RPBE predicts that Sn on the Cu site at the (101)[010] symmetric tilt grain boundary of θ-CuAl2 (1.08 solute atoms/nm²) (remark: not checked against measurements; a lower structure of the clean boundary exists) has a segregation energy at the most favourable site relative to the corresponding bulk CuAl2 site, negative if bound of -0.35 eV.